Computed values

Within LAK + Landauer transport, the N-terminated (111) interface of NaCl-structure TaN with (111)-oriented FCC Ir (from bottom to top, interface supercell of 3:4 surface cells, strain no more than 0.5%, close-packed rows 30° off those of the crystal before) (remark: the same calculation in r2SCAN missed its lab check on sharp joins of pure metals; an idealized interface; a layer is distorted or partly rebuilt) is found to have a specific resistance of 9.78 fΩ m², an average electron backscattering probability at the interface for incidence from the lower TaN of 94.2 %, an average probability that an electron coming from the upper Ir is reflected of 94.8 % and a Landauer–Büttiker conductance per unit area of 0.09665 ×10¹⁵ S/m².
the Σ5 (001) twist grain boundary in fcc Ag was studied in LAK + Landauer transport (remark: the same calculation in r2SCAN missed its lab check), where its specific resistance equals 0.184 fΩ m², its mean electron reflectance equals 13.6 % and its Landauer–Büttiker conductance per unit area equals 0.7385 ×10¹⁵ S/m².